Computed values

Formula  System  Theory  Remark  Vacuum level (VL) shift due to the adsorbate, referenced to the adsorbate-free surface [eV]
NH<sub>2</sub>-, OH- and NH-terminated amorphous Si<sub>2</sub>N<sub>2</sub>O (1.7, 3.4 and 3.4 per nm², respectively)  reacted RuO4 (turned into H2NO4Ru (with NH2 from the slab, on Si)), coverage 0.85 per nm²  r2SCAN on r2SCAN+rVV10 geometries  one small patch, and a learned potential made the glass; the surface is metastable, as it has a lower form; other products may be lower  0.52
(0001)-oriented hexagonal La<sub>2</sub>O<sub>3</sub> with a hydroxylated surface carrying 10.0 OH sites per nm²  adsorbed product of the step O-H* + O-AlMe2* → (O)2AlMe* + CH4 (earlier: AlMe3 monomer binds at O-H and loses Me as CH4), coverage 0.83 per nm²  r2SCAN on r2SCAN+rVV10 geometries  one of several forms of this termination; the surface is metastable, as it has a lower form; the product may have lower forms  0.57
α-cristobalite SiO<sub>2</sub>(101) surface with 4.9 single silanol groups per nm²  intact adsorbed MeNHNH2, coverage 0.61 per nm²  r2SCAN on r2SCAN+rVV10 geometries  -  -0.65
Cl/Si<sub>0.5</sub>Ge<sub>0.5</sub>(100)-(2×1) with two Cl per dimer, one on each atom  reacted O3 (split into 2 × O (on Si) and O (on Ge and Si)), coverage 0.82 per nm²  r2SCAN on r2SCAN+rVV10 geometries  one random arrangement of the alloy; other products may be lower  0.04
bare m-HfO<sub>2</sub>(001) surface  reacted F2 (split into 2 × F (on Hf)), coverage 0.95 per nm²  r2SCAN on r2SCAN+rVV10 geometries  the surface is metastable, as it has a lower form; other products may be lower  0.52
amorphous InGaZnO4 with 6.9 OH per nm²  intact adsorbed ClF3, coverage 0.86 per nm²  r2SCAN on r2SCAN+rVV10 geometries  one small patch, and a learned potential made the glass; the surface is metastable, as it has a lower form; at best metastable, as a reacted form is lower  -0.14
bare InP(110)  intact adsorbed HCOOH, coverage 0.68 per nm²  r2SCAN on r2SCAN+rVV10 geometries  -  -0.31
bare Ge(100), with buckled dimers (p(2×2))  reacted SiI4 (split into I2Si (on Ge) and 2 × I (on Ge)), coverage 0.78 per nm²  r2SCAN on r2SCAN+rVV10 geometries  other products may be lower  0.25
chlorinated rutile TiO2(110), with 2.6 terminal Cl and 2.6 bridging Cl per nm²  intact adsorbed RuO4, coverage 0.87 per nm²  r2SCAN on r2SCAN+rVV10 geometries  -  -0.40
hydroxylated (001) face of monoclinic-phase ZrO<sub>2</sub> bearing 7.5 bridging OH groups per square nanometer  adsorbed product of the step O-H* + Ta(NtBu)(NEt2)3 → O-Ta(NtBu)(NEt2)2* + HNEt2, coverage 0.93 per nm²  r2SCAN on r2SCAN+rVV10 geometries  the product may have lower forms  -0.39
bare β-Si3N4(0001)  intact adsorbed W(NtBu)2(NMe2)2, coverage 0.67 per nm²  r2SCAN on r2SCAN+rVV10 geometries  the surface is metastable, as it has a lower form; partly dissociated, with a bond stretched by over 18%  -1.70
bare 4H-SiC(11-20)  reacted acetylacetone (enol) (split into C5H7O2 (on C and Si) and H (on C)), coverage 0.93 per nm²  r2SCAN on r2SCAN+rVV10 geometries  other products may be lower  -0.58